First-principles data

DFT (r2SCAN) predicts that the (101) surface of ordered Zr0.25Ti0.75O2 (P2, No. 3) has a surface energy of 1.5 J/m².